Computed values

[r²SCAN] zinc-blende GaAs in No. 216, Zn_Ga-H_i pair, 0 charge state, C_3v configuration: bond length r(H–As) at the defect centre (64-site cell, one-point Brillouin-zone sampling) = 1.516 Å, net spin magnetic moment = 0 Bohr magnetons